Computed values

crystal & space group & functional & formation energy [eV per atom] \\
\hline
AgCd$_2$InS$_4$ & #8 & MACE-MPA-0 (machine-learned potential) & -0.52 \\
Zn$_7$S$_2$Te$_5$ & #160 & MACE-MPA-0 (machine-learned potential) & -0.53 \\